Calculated properties

At the HSE06 on r²SCAN geometries level, an O atom (bonded to 3 Ga; 3.89 Å from the defect) at an O vacancy (charge 0; the missing O was bonded to 3 Ga; nearest metals Ga at 1.4 Å, Ga at 1.8 Å, Ga at 2.2 Å, Ga at 2.8 Å and Ga at 3.0 Å) in amorphous Ga₂O₃ (remark: such values missed their lab check; a learned potential made the glass) shows a ¹⁷O C_Q of 5.41 MHz.
According to LAK on r²SCAN geometries, an O atom (of a hydroxyl; neighbours Ga at 1.86 Å (which has 5 O), In at 2.26 Å (6 O); H at 0.982 Å; 0.98 Å from the defect) at interstitial H (charge +1; as a hydroxyl; nearest metals Ga at 2.3 Å, Ga at 2.5 Å, Ga at 2.7 Å, In at 2.9 Å and In at 3.1 Å) in non-crystalline In-Ga oxide of metal composition In:Ga = 1:5 (remark: such values missed their lab check; a learned potential made the glass) has a ¹⁷O C_Q of -5.33 MHz and an asymmetry parameter η of the electric field gradient tensor of 0.76.